According to r2SCAN, BaAgAlF₆ (P312) (at a pressure of 6 GPa) has a volume of 14.7 Å^3/atom. According to r2SCAN, Ca₂N₂S (C2/c) (at a pressure of 2 GPa) has a volume of 16.9 Å^3/atom.